Calculated properties

fluorinated monoclinic HfO2(001), with 7.6 bridging F per nm², S atom (bonded to 2 H, and to Hf of the surface; donating an H bond to O) of intact adsorbed H2S, coverage 0.95 per nm²
functional: r2SCAN ΔSCF on r2SCAN+rVV10 geometries
remark: its lab check passed, but had no case like this; one of several forms of this termination; the surface is metastable, as it has a lower form
E_B(S 2p3/2) (adsorbate-free surface E_vac = 0, calibrated to one experimental line): 169.86 eV

zinc-blende ZnS(110) with as many H2S as top-layer Zn, one in three dissociated to SH and H, surface S atom (bonded to H and Zn; accepting an H bond from N, donating an H bond to S; 0.3 Å above the adsorbate-free surface's top heavy atom) beside reacted HNMe2 (turned into C2H8N (with H from the slab, with no bond to the surface)), adsorbate coverage of 0.82 per nm²
functional: r2SCAN ΔSCF on r2SCAN+rVV10 geometries
remark: its lab check passed, but had no case like this; the surface is metastable, as it has a lower form; other products may be lower
E_B(S 2p3/2) (adsorbate-free surface E_vac = 0, calibrated to one experimental line): 166.60 eV
S 2p3/2 core-level shift with respect to the substrate line: 0.23 eV
initial-state part of BE(S 2p3/2) − BE(substrate S 2p3/2): -0.58 eV
final-state relaxation term in BE(S 2p3/2) − BE(substrate S 2p3/2): 0.81 eV